Formula & Symmetry & System & Theory & Remark & Electrical resistivity at 300 K [uOhm cm] \\
\hline
Ta$_4$CN$_3$ & Cmm2 & - & DFT (PBEsol) & - & 20.4 \\
CaRhP & I4$_1$md & - & DFT (PBEsol) & - & 70.9 \\
TaNi$_6$Cu & P-6m2 & - & r2SCAN meta-GGA & - & 26.0 \\
VGe & P2$_1$3 & lattice fixed to that of TaGe & r2SCAN meta-GGA & - & 70.4 \\
BaMgCu$_2$Si$_2$ & P-3m1 & - & r2SCAN meta-GGA & - & 26.1 \\
VRh2Pt & P4/mmm & - & DFT (PBEsol) & - & 18.5 \\
ScZrSnN & P-3m1 & - & DFT (PBEsol) & - & 18.1 \\
Zr4GaSi & I422 & - & DFT (PBEsol) & - & 26.0 \\
Ti$_2$ZrZn & P4mm & - & DFT (PBEsol) & - & 53.6 \\
Cu$_6$AlGe & P-6m2 & - & r2SCAN meta-GGA & - & 6.5 \\
TiIn & P2$_1$/m & - & r2SCAN meta-GGA & - & 37.8 \\
BaMgAl2Si & Imm2 & - & r2SCAN meta-GGA & - & 52.8 \\
Au3Pd & P63/mmc & - & r2SCAN meta-GGA & - & 3.5 \\
Sc$_4$IrPd$_3$ & P4/mmm & - & DFT (PBEsol) & - & 13.8 \\
Ti$_6$InSb$_2$ & P-62m & - & DFT (PBEsol) & doubtful & 67.6 \\
Ti$_3$V$_3$Al$_2$C$_4$ & P-3m1 & lattice fixed to that of Ti$_3$Ta$_3$Al$_2$C$_4$ & DFT (PBEsol) & - & 31.0 \\